First-principles data

Within r2SCAN+rVV10, C14H13BrF4N2O [P-1] is found to have a distance between the nearest hydrogen and oxygen atoms of 1.04 Å, a distance between the nearest carbon and hydrogen atoms of 1.09 Å, a distance between the nearest carbon and fluorine atoms of 1.33 Å, a distance between the nearest carbon and nitrogen atoms of 1.33 Å, a distance between the nearest carbon and oxygen atoms of 1.33 Å and a shortest C–C distance of 1.38 Å.
scandium manganese ruthenium boride (Sc2MnRu5B2) [P4/mbm, #127] was studied in r2SCAN, where its distance between the nearest ruthenium and boron atoms equals 2.18 Å, its distance between the nearest manganese and ruthenium atoms equals 2.58 Å and its distance between the nearest scandium and boron atoms equals 2.64 Å.
Within r2SCAN+rVV10, C16H12N2O3 [P-1, #2] is found to have a distance between the nearest hydrogen and nitrogen atoms of 1.04 Å, a distance between the nearest carbon and hydrogen atoms of 1.08 Å, a distance between the nearest carbon and oxygen atoms of 1.22 Å, a distance between the nearest carbon and nitrogen atoms of 1.30 Å and a shortest C–C distance of 1.38 Å.
Sc2Ru3Ga [R-3m] was studied in r2SCAN, where its distance between the nearest ruthenium and gallium atoms equals 2.56 Å and its distance between the nearest scandium and ruthenium atoms equals 3.00 Å.